Computed values

When Mg3HgO4 in P4/mmm is calculated with r2SCAN, the atomic volume is 11.1 Å^3/atom.
When cubic Mg6Al2N in Fm-3m is calculated with HSE06, the atomic volume is 18.2 Å^3/atom.
We ran r2SCAN on tetragonal CaAu2Ag2 in I4/mmm and found that its atomic volume is 21.3 Å^3/atom.
We ran r2SCAN+rVV10 on monoclinic Ge2STeSe2 in Cm and found that its atomic volume is 30.4 Å^3/atom.
We ran LDA on rhombohedral Ti2AlC in R-3m (under biaxial strain of -1.5% in the (11-20) plane) and found that its atomic volume is 13.0 Å^3/atom.
We ran LAK on cubic La3TlC in Pm-3m and found that its atomic volume is 30.3 Å^3/atom.
When trigonal ZrSn2S3Se3 in P3m1 (+0.75% uniaxial deformation along [11-20]) is calculated with HSE06+D3(BJ), the atomic volume is 23.0 Å^3/atom.
We ran r2SCAN on monoclinic Al2GaB2P5 in Cm (+1.5% uniaxial deformation along [010]) and found that its atomic volume is 16.8 Å^3/atom.
When orthorhombic SrInZn2Ga in Imm2 is calculated with WC, the atomic volume is 21.4 Å^3/atom.
We ran LDA on CGe12Si3 in P3m1 and found that its atomic volume is 20.0 Å^3/atom.
When BaSr3In4N4 in I4mm is calculated with SG4, the atomic volume is 21.0 Å^3/atom.
We ran r2SCAN+rVV10 on hexagonal BaNiZn in P-6m2 and found that its atomic volume is 24.2 Å^3/atom.
When monoclinic Si2SnGe in Cc (+1% uniaxial deformation along [001]) is calculated with HSE06, the atomic volume is 24.1 Å^3/atom.
We ran r2SCAN on orthorhombic InAlSb2 in Pmn21 and found that its atomic volume is 32.1 Å^3/atom.
We ran HISS+SOC on monoclinic SrW2O6 in C2/m and found that its atomic volume is 13.8 Å^3/atom.
When tetragonal TaAu3 in P4/mmm is calculated with PBEsol, the atomic volume is 17.0 Å^3/atom.